We ran HSE06 on Li2CoTiO4 (C2/m, monoclinic) and found that its calculated band-gap energy is 2.5 eV.